Computed values

We ran r2SCAN+U on AcMoO$_4$ (I4$_1$/a, no. 88) and found that its average volume of actinium atoms by Bader partitioning is 20.7 Å^3, its average volume of molybdenum atoms by Bader partitioning is 11.7 Å^3 and its average volume of oxygen atoms by Bader partitioning is 14.9 Å^3. We ran r²SCAN on Mo$_4$Fe$_{25}$ (I$\bar{4}$3m, no. 217) and found that its average volume of molybdenum atoms by Bader partitioning is 15.1 Å^3 and its average volume of iron atoms by Bader partitioning is 11.9 Å^3.